Computed values

crystal	symmetry	method	calculated band gap [eV]
ZnMgS2	P3m1	HSE06 hybrid DFT	3.64